Simulation summary

Compound	Space group	Method	Result
SrCu5Al7	Imm2	r2SCAN meta-GGA	elastic modulus c11 193 GPa; elastic modulus c12 59.0 GPa; elastic modulus c13 51.6 GPa; elastic modulus c22 218 GPa; elastic modulus c23 33.7 GPa; elastic modulus c33 231 GPa
La3InO6	Cmc2_1	r2SCAN meta-GGA	hole eff. mass (c direction) 2.2 m_0; hole mass along the b-axis 5.3 m_0; a-axis hole effective mass 16 m_0